{"formula": "hexagonal Cr5Ge3C", "sg": "P63/mcm", "case": "B-on-C substitution, 25% B-doped", "xc": "PBEsol", "lattice constant a [Å]": 7.016, "lattice constant c [Å]": 4.893, "mean distance from the doped site to its 6 nearest neighbours [Å]": 2.054, "change in volume per atom [%]": 0.070}
{"formula": "orthorhombic ordered Cd0.4Zn0.6O", "sg": "Imm2", "case": "Ag-on-Cd substitution, 1/6 substitution", "xc": "r2SCAN", "lattice constant a [Å]": 3.291, "lattice constant b [Å]": 16.63, "lattice constant c [Å]": 4.868, "mean distance from the doped site to its 4 nearest neighbours [Å]": 2.220, "change in volume per atom [%]": -0.565}
{"formula": "ZrSe2", "sg": "P4/nmm", "xc": "r2SCAN", "lattice constant a [Å]": 4.301, "lattice constant c [Å]": 7.077}
{"formula": "hexagonal In3Rh2Hf3", "sg": "P-62m", "case": "Fe-on-Rh substitution, 1/6 substitution", "xc": "r2SCAN", "lattice constant a [Å]": 7.439, "lattice constant c [Å]": 3.231, "mean distance from the doped site to its 11 nearest neighbours [Å]": 2.848, "change in volume per atom [%]": -1.095}